Computed values

## cadmium oxide, (110)-oriented film, thickness ≈ 8 Å, Hg substituted for the outermost Cd
DFT-PBEsol results
remark: doubtful
density of states within about 0.2 eV of the Fermi level: 0.300 states/eV per atom

## trigonal ZnCdSSe (P3m1, No. 156), S_i^0 defect, relative to the pure elements, supercell of 36 atoms
PBE+D3(BJ) results
remark: doubtful: it includes the strain energy of another functional's geometry
formation energy: 0.55 eV

## EuGe2-type calcium disilicide, C_i^0 defect, 27-atom simulation cell, Ca-rich chemical potentials
PET-OMAD-S (machine-learned potential) results
formation energy: 1.53 eV

## Hf3P2 (Pnma), (010) surface, 7.1 Å film
DFT-PBEsol results
mean distance to the nearest neighbour: 2.575 Å
distance between the film's outermost nuclei: 5.375 Å
shortest distance between two atoms: 2.535 Å